Simulation summary

Compound  Symmetry  System  Method  Result
Cu2ZnSnS4  I-4  temperature: 300, grain: 20, mass of: S, mass: 27.0  Boltzmann equation in r²SCAN, with S's mass set to 27  mean lattice thermal conductivity at 300 K by the Boltzmann equation in r2SCAN, with one element's mass changed 9.49 W/(m K); lattice thermal conductivity in its best direction at 300 K by the Boltzmann equation in r2SCAN, with one element's mass changed 9.56 W/(m K); lattice thermal conductivity in its worst direction at 300 K by the Boltzmann equation in r2SCAN, with one element's mass changed 9.45 W/(m K); ratio of the best direction's lattice thermal conductivity to the worst's at 300 K by the Boltzmann equation in r2SCAN, with one element's mass changed 1.01; mean lattice thermal conductivity with one isotope of each element at 300 K by the Boltzmann equation in r2SCAN, with one element's mass changed 9.61 W/(m K); mean width of the phonons, as a share of their frequency, at 300 K by the Boltzmann equation in r2SCAN, with one element's mass changed 1.50 %
Ni₂SiO₄ spinel  -  -  HSE06  free path beyond which half of the heat is carried at 300 K by the Boltzmann equation in HSE06 115.9 nm; share of the heat-carrying phonons' scattering that is by four-phonon collisions at 300 K by the Boltzmann equation in HSE06 3.5 %
Pb₂UO₂(PO₄)₂  P1̄, No. 2  (100) facet  r2SCAN  surface energy 0.41 J/m²
ZrNi3Ga2  P6/mmm  -  r2SCAN  calculated band gap 0.00 eV